With PBEsol+DMFT, we obtain for a (110)-oriented surface of TiFeIrGa (space group F-43m, no. 216) (slab thickness = 8.4 Å) a largest lasting magnetic moment of any d shell in the paramagnetic regime of 1.565 μ_B, a max. d-shell μ_inst of 2.237 μ_B and a quasiparticle mass renormalisation of 2.156.

Calculations on the (110) surface of IrNiCuAl (space group F-43m) (6.2 Å film) with GGA-PBEsol yield a theoretical bandgap energy of 0.0 eV.

Calculations on a neutral Zn vacancy (site 4 of 5) in CdZn5S6 (space group Cm) (24-atom cell) with SCAN (remark: doubtful: the moment doesn't fit the electron count, so bands are partly filled on this k-mesh) yield a total magnetic moment per cell of 1.672 μ_B and a largest local spin magnetic moment μ_spin of 0.295 μ_B.

With SG4, we obtain for a neutral Mo-on-Si antisite (next to 6 Co, 1 Mo and 6 Si) in MoCo3Si4 (space group R3) (32-atom cell) an electronic density of states near the Fermi level (within about 0.4 eV) of 0.761 states/eV per atom.

Calculations on Mg2Zr4In9Pb (space group P1) (far pair) with optB88-vdW (remark: doubtful: it includes the strain energy of another functional's geometry) yield an energy change ΔE on forming the pair from isolated defects of -0.077 eV.

Calculations on a (001)-oriented surface of YScPd (space group Pnma, no. 62) (slab thickness = 8.3 Å) with GGA-PBEsol yield an electronic density of states near the Fermi level (within about 0.2 eV) of 1.274 states/eV per atom.

With r²SCAN, we obtain for neutral indium on the aluminum site in InGa2AlSb4 (space group P-4m2, no. 115) (32-atom supercell, elemental reference states) an E_form of 0.1 eV.

Calculations on a (11-20)-oriented surface of La2Zr3Zn2 (space group R3m, no. 160) (slab thickness = 7.6 Å) with r²SCAN yield an electronic density of states near the Fermi level (within about 0.2 eV) of 1.105 states/eV per atom.

Calculations on a (001)-oriented surface of NaIBr3 (space group P-1, no. 2) (slab thickness = 16.1 Å) with N12-SX yield an electron affinity (EA) of 4.4 eV.

With HLE17, we obtain for a (100)-oriented surface of HfCu2Si2 (space group I4/mmm, no. 139) (slab thickness = 3.7 Å) an electronic density of states near the Fermi level (within about 0.2 eV) of 0.429 states/eV per atom.

With r²SCAN, we obtain for the (11-20) surface of SrLaPd2As2 (space group P-3m1) (4.3 Å film) an average nearest-neighbor distance ⟨dNN⟩ of 2.631 Å, a slab thickness between the outermost nuclei of 2.235 Å and a shortest interatomic distance of 2.443 Å.

Calculations on substitutional tin on the antimony site in La6RhSb2 (space group P31m, no. 157) (substitution level 1/6) with HSE yield an electronic density of states near the Fermi level (within about 0.4 eV) of 0.962 states/eV per atom.

With HSE, we obtain for substitutional oxygen on the nitrogen site (next to 4 Hf, 1 Mo and 1 Ti) in Hf2TiMoN2 (space group Amm2, no. 38) (substitution level 1/8) an electronic density of states near the Fermi level (within about 0.4 eV) of 0.375 states/eV per atom.

Calculations on a neutral S vacancy in ThAsS (space group P4/nmm) (24-atom cell, from the pure elements) with DFT-LDA (remark: doubtful: it includes the strain energy of another functional's geometry) yield an E_form of 4.9 eV.

With r²SCAN, we obtain for a neutral Pd vacancy (8-fold site) in Ca3HfPd4 (space group P4/mmm) (32-atom cell, from the pure elements) an E_form of 1.2 eV.

With HSE, we obtain for Au substituting for Rh (site 1 of 2) in Ca2Rh4NiB4 (space group Fmmm) (1 in 12) an electronic density of states near the Fermi level (within about 0.4 eV) of 0.144 states/eV per atom.

With GGA-PBEsol, we obtain for a (110)-oriented surface of WFe5Al4 (space group P4/mmm, no. 123) (slab thickness = 8.1 Å) an electronic density of states near the Fermi level (within about 0.2 eV) of 0.863 states/eV per atom, a spin polarisation in the vicinity of the Fermi level of -41.96 % and a largest local spin magnetic moment μ_spin of 2.064 μ_B.

With r2SCAN+rVV10, we obtain for a (010)-oriented surface of MgTi4N5 (space group Immm, no. 71) (slab thickness = 8.4 Å) a theoretical bandgap energy of 0.0 eV.

Calculations on Mg3Y4Ir (space group P4/mmm, no. 123) with MS-B86bl yield an electronic density of states near the Fermi level (within about 0.4 eV) of 0.790 states/eV per atom.

Calculations on substitutional antimony on the bismuth site in Sc2PBi (space group P6_3/mmc, no. 194) (substitution level 1/8) with HSE12s yield an electronic density of states near the Fermi level (within about 0.4 eV) of 0.266 states/eV per atom.

With AM05, we obtain for W2Ni3IrCo2 (space group Pm, no. 6) (remark: doubtful: it includes the strain energy of another functional's geometry) an energy of mixing ΔE_mix (reference states: WIr2Co and WNi2Co, both in space group Ama2) of 1.799 meV per atom.

With MACE-MPA-0 (machine-learned potential), we obtain for the neutral rhodium vacancy in CrIr2Rh (space group P4/mmm, no. 123) (32-atom supercell, elemental reference states) an E_form of 2.7 eV.

With DFT-LDA, we obtain for Mg11ScB4N12 (space group Cmmm, no. 65) (middle pair) (remark: doubtful: it includes the strain energy of another functional's geometry) an energy change ΔE on forming the pair from isolated defects of 0.355 eV.

With HSE, we obtain for Ir2Co3NiAl2 (space group Pmmm, no. 47) an electronic density of states near the Fermi level (within about 0.4 eV) of 0.268 states/eV per atom, a spin polarisation in the vicinity of the Fermi level of -25.49 % and a largest local spin magnetic moment μ_spin of 2.052 μ_B.